Calculated properties

reconstructed hydroxylated hexagonal La2O3(0001) (OH-terminated) with 10.0 OH/nm² replaced by Br, reaction OH(surface) + HBr(g) → Br(surface) + H2O(g), periodic surface cell, 1.20 nm² in area | HSE06//r²SCAN+rVV10 (remark: not checked against measurements; a rebuilt layer, which a real surface needn't reach) | mean reaction energy (from 7.5 per nm² up to this coverage): -0.76 eV
WC [P-6m2], interstitial He diffusion | r²SCAN+rVV10 on rescaled r²SCAN geometries (remark: not checked against measurements) | migration barrier for diffusion along [001] (without zero-point energy): 1.22 eV | migration barrier for diffusion along [001] (with zero-point energy from r2SCAN): 1.22 eV
zinc blende ZnO with S on 2.08% of the anion sites, Zn48O47S periodic cell, no epitaxial constraint, relaxed lattice | DFT-r2SCAN (remark: not checked against measurements) | energy relative to the wurtzite phase: 16.6 meV per formula unit
OH adsorbed on (111)-oriented rhodium after prior adsorption of 1.9 C₅H₅ groups per nm², slab area 1.57 × 10⁻¹⁴ cm² per cell | r²SCAN+rVV10//rev-vdW-DF2 (remark: the same calculation in rev-vdW-DF2 missed its lab check on clean surfaces; the slab's lower magnetic state isn't used; the clean surface's cell may differ in width) | change in adsorption energy from the clean surface (positive if weaker): 0.05 eV
Y2O3(111) (bixbyite, Ia-3, clean surface), etch step *OH + *OH → *O + H2O(g) (H2O forming from OH and a neighbouring OH; once the site has reacted with 2 HCl), simulation box with 1.94 nm² in-plane area | r²SCAN+rVV10 (remark: not checked against measurements; the initial surface may have a lower form) | reaction energy (to the separated products): 3.52 eV | reaction energy (to the adsorbed products, before desorption): 2.13 eV
clean (-111) face of HfO2 in the monoclinic phase, surface Hf atom (bonded to H and 6 O; 0.9 Å below the adsorbate-free surface's top heavy atom; one of 2 alike) beside intact adsorbed SiH4, areal coverage of 0.76 per square nanometer | HSE06 ΔSCF on r²SCAN+rVV10 geometries (remark: its lab check passed, but had no case like this; its calibration, in a metal, may not carry over; at best metastable, as a reacted form is lower; less sure for a transition metal in a compound) | core-level Hf 4f7/2 binding energy (from the vacuum level of the adsorbate-free surface, calibrated to one measured line): 21.44 eV
the reaction SiH3Cl* → SiH2Cl* + H* on Si-terminated CoSi2(111) precovered with 3.4 (EtCp) per nm², 1.49 nm² cell | optB88-vdW//rev-vdW-DF2 (remark: the same calculation in rev-vdW-DF2 missed its lab check on clean surfaces' barriers; the layer has a lower arrangement that the search missed; DFT didn't follow the whole path) | activation barrier from the adsorbed reactant: 1.47 eV | energy of the transition state relative to the gas-phase reactant: 1.02 eV
wurtzite GaN, Cd_Ga-In_Ga complex, charge +1, spin 1, about C1 symmetry, nucleus: Ga with 4 N at 1.93 to 1.94 Å, 3.89 Å from the atom with the most spin | DFT-HSE06 (remark: the isotropic part lacks core polarization) | principal ⁶⁹Ga hyperfine value (smallest in size): -41.8 MHz | principal ⁶⁹Ga hyperfine value (middle in size): -44.0 MHz | principal ⁶⁹Ga hyperfine value (largest in size): -44.6 MHz
clean GaP(110), reaction P2(g) → P2* (adsorption of a growth species), 1.25 nm² cell | RPBE//r²SCAN+rVV10 (remark: not checked against measurements) | adsorption energy (negative if bound): -0.49 eV
gaseous HfEtCl3, name: trichloro(ethyl)hafnium | binary-encounter-Bethe (BEB) theory on G0W0 levels//ωB97X-D3(BJ) (remark: not checked against measurements) | electron-impact ionization rate coefficient (Maxwellian electrons, kT = 2 eV): 3.6e-16 m³/s | electron-impact ionization rate coefficient (Maxwellian electrons, kT = 3 eV): 3.6e-15 m³/s | electron-impact ionization rate coefficient (Maxwellian electrons, kT = 5 eV): 2.6e-14 m³/s | electron-impact ionization rate coefficient (Maxwellian electrons, kT = 10 eV): 1.4e-13 m³/s
TaSi2 [P6222], free-standing 1.09 nm thick (0001) film, 5 atomic layers, 300 K, current along [10-10] | RPBE on rescaled r²SCAN geometries (remark: not checked against measurements) | ballistic conductance per width: 8.49 G₀/nm | ballistic conductance per cross-sectional area: 0.596 ×10¹⁵ S/m² | ratio to the bulk's ballistic conductance per area: 1.69 | ratio to the bulk's conductivity (at the same constant relaxation time): 1.28
the reaction ScCl3* → ScCl2* + Cl* on Al/Sc-terminated Al3Sc(111) precovered with 3.4 CH3CH(CH2)CH3 per nm², 1.16 nm² cell | optB88-vdW//rev-vdW-DF2 (remark: the same calculation in rev-vdW-DF2 missed its lab check on clean surfaces' barriers; the layer rearranges into a higher form than its reference, and a lower one may exist; the saddle has no imaginary mode on a rigid slab) | activation barrier from the adsorbed reactant: 0.48 eV
gallium zinc oxide (amorphous, 5 Ga per 1 Zn), O atom (bonded to 3 Ga; 2.87 Å from the defect) at interstitial H (charge -1; as a hydroxyl; nearest metals Ga at 2.4 Å, Ga at 2.5 Å, Ga at 2.8 Å, Ga at 3.0 Å and Ga at 3.2 Å) | DFT-r2SCAN (remark: not checked against measurements; a learned potential made the glass; metals trap two of the electrons; includes a lasting rearrangement of the glass; without the cell's charged background, about 0.2 eV higher per unit of positive charge; with the core hole its sign may differ) | initial-state O 1s binding-energy shift (relative to its element's mean in the defect-free film): 0.17 eV | initial-state O 1s binding-energy shift (relative to the same atom without the defect): -0.10 eV
monoclinic Ga2O3, As_Ga, charge +1, spin 1/2, on the Ga site with 4 O at a mean 1.84 Å, about Cs symmetry, nucleus: O with 1 As at 1.92 Å and 3 Ga at 2.04 to 2.08 Å, 1.92 Å from the atom with the most spin | DFT-HSE06 (remark: this charge is never the stable one) | isotropic ¹⁷O hyperfine coupling a: -174 MHz | axial ¹⁷O hyperfine coupling b (A∥ = a + 2b): -40.4 MHz | quadrupole coupling eQVzz/h of ¹⁷O: -4.42 MHz | field-gradient asymmetry η: 0.11 | net spin on the atom (in its Voronoi cell): 0.239 electrons | net s spin on the atom (in its PAW sphere): 0.020 electrons
interstitial H in amorphous In-Sn-Zn oxide (In:Sn:Zn = 3:1:2), mean over O sites bonded to 2 In + 1 Zn | DFT-r2SCAN (remark: a learned potential made the glass; not checked against measurements) | energy relative to the average O site (charge +1): -0.44 eV
W [Im-3m], C-O pair (interstitial C and interstitial O), 108-site supercell | DFT-r2SCAN | C-O distance (in the most stable configuration found): 2.51 Å
rocksalt MgO, Li_Mg-Li_Mg complex, charge -1, spin 1/2, about C2v symmetry, nucleus: Mg with 6 O at 2.04 to 2.13 Å, 2.1 Å from the atom with the most spin, mean of 2 alike | PBEsol on HSE06 geometries (remark: HSE06, which gave the structure, may spread the hole too far; the isotropic part lacks core polarization) | isotropic ²⁵Mg hyperfine coupling a: 2.12 MHz | axial ²⁵Mg hyperfine coupling b (A∥ = a + 2b): -0.34 MHz
F on Se's site in free-standing monolayer SnSe (puckered) | r²SCAN+rVV10 (remark: such values missed their lab check) | transition level above valence band (+1/-1): 0.94 eV | transition level below conduction band (+1/-1): 0.45 eV | transition level relative to the vacuum level (+1/-1): -3.71 eV
GaAs [F-43m], zinc on the gallium site at the undissociated screw dislocation, Burgers vector 1/2⟨110⟩, line along ⟨110⟩, core structure: glide set, reconstructed with a double period, one defect per 16.0 Å of line | HSE06 on r²SCAN geometries (remark: not checked against measurements) | most stable charge state (at the core, Fermi level at mid-gap): -1 e | most stable charge state (in the bulk, Fermi level at mid-gap): -1 e | transition level above the bulk valence band (+1/-1, at the core): 0.53 eV
CH2C(O)CC(CH)O* dissociation into CH2C(O)CCO* and CH* on O-precovered Ir(211) (3.7 O/nm²), slab area 1.09 × 10⁻¹⁴ cm² per cell | rev-vdW-DF2 | C-C distance in the transition state (breaking bond): 2.31 Å | magnitude of the transition state's imaginary frequency (rigid slab): 351 cm-1 | net Bader charge on the adsorbate in the transition state: -0.66 e | zero-point correction to the forward barrier: -0.09 eV
CuAl2 [I4/mcm], unsupported (101) film with a thickness of 1.12 nm, made, 18-atomic-layer slab, both surfaces Al-terminated, unrelaxed spacing of 0.34 Å to the subsurface Cu layer, ordered Cl adlayer (4.3 atoms/nm²) on the top surface, T = 300 K, transport along [010] | DFT-r2SCAN (remark: not checked against measurements) | ballistic conductance per width (Fermi level shifted by -0.2 eV): 8.74 G₀/nm | ballistic conductance per width (Fermi level shifted by -0.1 eV): 7.59 G₀/nm | ballistic conductance per width (Fermi level shifted by +0.1 eV): 7.26 G₀/nm | ballistic conductance per width (Fermi level shifted by +0.2 eV): 7.28 G₀/nm
bare GaSb(110) slab, etch step *SbH2 + *SbH → *Sb + SbH3(g) (SbH3 forming from SbH2 and a neighbouring SbH; once the site has reacted with 3 HBr), simulation box with 1.58 nm² in-plane area | rev-vdW-DF2//r²SCAN+rVV10 (remark: not checked against measurements; other bonds change too; the initial surface may have a lower form) | reaction energy (to the separated products): 1.41 eV | reaction energy (to the separated products, at the best site found): 0.60 eV | reaction energy (to the adsorbed products, before desorption): 0.90 eV
intermediate in the aqueous cleavage of the Si-F bond of Si(OH)3-F by OH⁻, 6 further explicit waters, etchant at 1 mol/L, associative path; at this point: adduct | B3LYP-D4/C-PCM | Si-F distance (bond to the leaving group): 1.730 Å
corundum (Al2O3), Ir_Al, charge -2, spin 1, about C3 symmetry, nucleus: Al with 6 O at 1.81 to 2.08 Å, 2.76 Å from the atom with the most spin, mean of 3 alike | PBEsol on HSE06 geometries (remark: this charge is never the stable one) | quadrupole coupling eQVzz/h of ²⁷Al: -2.90 MHz | net spin on the atom (in its Voronoi cell): 0.002 electrons